| crystal | symmetry | method | σ_abs/V for a small spherical nanoparticle in water at λ = 400–700 nm [μm²/μm³] | σ_abs/V for a small spherical nanoparticle in water at λ = 700–1350 nm [μm²/μm³] |
|---|---|---|---|---|
| ScZrAs2 | I41/amd | r²SCAN | 12 | 12 |
| iron cobalt platinum nitride (Fe₂CoPtN) | P4/mmm | r²SCAN | 13 | 4.6 |
| intermetallic ScNi₅ | Cmmm | r²SCAN | 14 | 4.1 |
| lanthanum palladium scandium sulfide (LaPdScS₃) | P2₁/m | r²SCAN | 7.4 | 2.6 |
| CuInTiSe₂S | Cmcm | r²SCAN | 15 | 4.0 |
| strontium copper antimonide (SrCu₃Sb₂) | C2/m | r²SCAN | 13 | 6.9 |
| intermetallic TiNb₂Ir₉ | P4/mmm | r²SCAN | 5.5 | 3.3 |
| magnesium nickel palladium nitride (MgNi₂PdN) | P4/mmm | r²SCAN | 17 | 5.6 |
| TaNb6Mo2 | C2/m | r²SCAN | 12 | 4.1 |
| strontium platinum phosphide (SrPtP) | P6̄m2 | r²SCAN | 30 | 3.7 |
| CrRuPt2 | P4/mmm | r²SCAN | 8.2 | 3.4 |
| intermetallic Ti₃RuPd₄ | P4/mmm | r²SCAN | 7.7 | 4.1 |